Simulation summary

Compound & System & Theory & Density of states within about 0.4 eV of the Fermi energy [states/eV per atom] \\
\hline
fcc Pd & Ta$_{\mathrm{Pd}}$, 3.7% Ta doping & r²SCAN+D3(BJ)-ATM & 1.353 \\